{"compound": "cassiterite (SnO2)", "system": "(110) face, 16.8 Å thick", "method": "LDA", "electron affinity [eV]": 7.03, "lab value": "SnO2 (P42/mnm): electron affinity 4.8 eV"}
{"compound": "B1 AgCl", "system": "(001) face, 8.4 Å thick", "method": "r²SCAN", "electron affinity [eV]": 4.13, "lab value": "AgCl (Fm-3m): electron affinity 3 eV"}
{"compound": "GaP", "system": "(11-20) film, about 8 Å thick, with As for the outermost P", "method": "PBEsol", "electron affinity [eV]": 3.79}
{"compound": "beta-Ge3N4", "space_group": "P63/m", "system": "(0001) face, 4.6 Å thick", "method": "PBEsol", "electron affinity [eV]": 5.66}
{"compound": "indium antimonide InSb", "system": "(110)-oriented film, approximately 12 Å thick", "method": "r²SCAN", "electron affinity [eV]": 3.89}
{"compound": "rock salt PbTe", "space_group": "Fm-3m", "system": "(001) face, 16.1 Å thick", "method": "HSE06", "electron affinity [eV]": 3.61, "lab value": "PbTe (Fm-3m): electron affinity 4.7 eV"}
{"compound": "tin germanide SnGe5", "space_group": "P3m1", "system": "(11-20) face, d_slab = 6.3 Å, hydrogen termination", "method": "PBE", "electron affinity [eV]": 3.70}
{"compound": "Ge", "system": "(111) face, d_slab = 6.6 Å, hydrogen termination", "method": "r²SCAN", "electron affinity [eV]": 3.80}